[LDA] Sn5Ge3O8 in Pmm2, free-standing 2D crystal, 1 layer: ionization energy = 4.81 eV
[r2SCAN] CdNaAs in Pnma, (001) facet, 16.0 Å film: ionization energy = 3.33 eV
[HSEsol] ScBiSe3 in P21/m, (010) surface, 3.9 Å film: ionization energy = 6.33 eV
[r2SCAN] SrAu2SnS4 in I222, (100) surface, 12.9 Å film: ionization energy = 5.85 eV
[HISS] Zn2Hg2CdTe5 in I-4m2, (100) facet, 8.9 Å film: ionization energy = 5.71 eV
[r2SCAN] BaTaRhO6 in P312, (11-20) surface, 10.5 Å film: ionization energy = 6.10 eV
[PBEsol] 2H-silicon, (10-11) facet, 10.3 Å film, hydrogen-capped: ionization energy = 4.58 eV
[PBEsol+D3(BJ)] Ga2TeS in C2/m, free-standing 2D crystal, 1 layer: ionization energy = 5.55 eV
[HSE03] V2Sn3S10 in C2/m, sheet, 1 layer (remark: doubtful: the cells may be in different spin or electronic states, so their differences needn't come from the stated change): ionization energy = 6.48 eV
[r2SCAN] CuMgAs in P3m1, (11-20) facet, 8.2 Å film: ionization energy = 4.07 eV
[rVV10] AsP in P2/m, sheet, 2 layers: ionization energy = 5.31 eV
[r2SCAN] Fr4OCl2, film with its surfaces parallel to the (100) planes, about 14 Å thick (on the ordered crystal's own axes), with Rb for the outermost Fr: ionization energy = 2.09 eV
[HSE06@PBE] Ge2Sb2Se5 in P-3m1, free-standing 2D crystal, 2 layers: ionization energy = 5.10 eV
[r2SCAN+D3(BJ)] half-Heusler lithium zinc arsenide in F-43m, (110) facet, 4.2 Å film: ionization energy = 4.17 eV
[r2SCAN+D3(BJ)-ATM] Zn2NI in Pnma, (100) surface, 9.5 Å film: ionization energy = 5.90 eV
[HSE03] NaMnCl3 in R-3, (0001) surface, 12.3 Å film: ionization energy = 7.92 eV